Computed values

Crystal & Space group & Case & Functional & Remark & Result \\
\hline
VGe₂ (vanadium digermanide) & I4/mmm, no. 139 & - & DFT (PBEsol) & - & cell volume per atom 14.3 Å³/atom \\
ordered Si₀.₁₂₅Ge₀.₈₇₅ & R3, no. 146 & - & r2SCAN meta-GGA & - & average DOS within approximately ±0.2 eV of the Fermi level 0.153 states/eV per atom \\
ordered Sr₀.₅Ca₀.₅Ag & Fm3̄m, no. 225 & - & r2SCAN meta-GGA & without LO-TO splitting & highest optical phonon frequency at Γ 161 cm-1 \\
Ag2LaPtGa & I4mm & on the lattice of Mg2LaPtGa & rVV10 & - & theoretical band-gap energy 0.00 eV \\
ordered PtSe₀.₇₅S₀.₂₅ & I4̄2m, no. 121 & - & SG4 & doubtful: the gap is so narrow that the bands may be crossed or inverted & theoretical band-gap energy 0.11 eV \\
NaPdO6Br & P312 & - & r²SCAN+D3(BJ)-ATM & - & formation energy -0.33 eV per atom \\
NaTl₂NbSe₄ & I4̄2m, no. 121 & - & PET-MAD-S 1.6 (machine-learned potential) & - & C44 2.94 GPa; νH 0.363; longitudinal wave speed cL in a polycrystal 2.198 km s⁻¹; aggregate shear-wave velocity VS 1.018 km s⁻¹; Debye temperature derived from elastic moduli 110.3 K \\
CuInSnSe₄ & I4̄, no. 82 & - & r2SCAN meta-GGA & doubtful: two programs disagree under PBEsol & orientation-averaged phonon thermal conductivity at room temperature 4.186 W/(m K); κph(300 K) perpendicular to the c axis 3.554 W/(m K); average lattice thermal conductivity of the isotopically pure crystal at room temperature 4.253 W/(m K) \\
LaZnGe & Imma, no. 74 & - & r2SCAN meta-GGA & - & average DOS within approximately ±0.2 eV of the Fermi level 0.607 states/eV per atom; ħω_p (directional average) 3.015 eV; product of resistivity and electron mean free path, averaged over directions 24.23 10⁻¹⁶ Ω m² \\
Y₃AsTe₂ & P3̄m1, no. 164 & - & r2SCAN meta-GGA & - & softest optical mode frequency at q = 0 (negative if unstable) 81.58 cm-1 \\
LiHSe (lithium hydrogen selenide) & P1̄, no. 2 & on the lattice of InHSe & r²SCAN+D3(BJ) & - & softest optical mode frequency at q = 0 (negative if unstable) -67.11 cm-1 \\
Ba₂LuSbO₆ & R3̄m, no. 166 & on the lattice of Ba2LuBiO6 & DFT (PBEsol) & - & softest optical mode frequency at q = 0 (negative if unstable) 23.84 cm-1; average high-frequency dielectric constant 4.451; polarization-averaged long-wavelength refractive index 2.110; birefringence (ne − no) -0.003 \\
HgTe (mercury telluride) & F4̄3m, no. 216 & -2.4% biaxial strain in the (001) plane & SOGGA & - & softest optical mode frequency at q = 0 (negative if unstable) 114.0 cm-1 \\
Rh₂Sn₃Pb & Fmm2, no. 42 & at 12 GPa & r2SCAN meta-GGA & without LO-TO splitting & highest optical phonon frequency at Γ 260 cm-1 \\
V₂Co₃ & I4/mmm, no. 139 & - & PET-OMat-S (machine-learned potential) & - & G_VRH 62.57 GPa; E_VRH 169.3 GPa; C11 312.8 GPa; C12 89.55 GPa; C13 163.2 GPa; C33 271.9 GPa \\
ordered Na₀.₅Li₀.₅TaS₂ & P3̄m1, no. 164 & -0.5% biaxial strain in the (0001) plane & DD-PBE0 & - & theoretical band-gap energy 1.02 eV \\